tetragonal Sn8Ru3Mn (P422, No. 89); MS2 (remark: doubtful: it includes the strain energy of another functional's geometry); energy of mixing from MnSn2 and RuSn2 in the I4/mcm structure: -22.51 meV/atom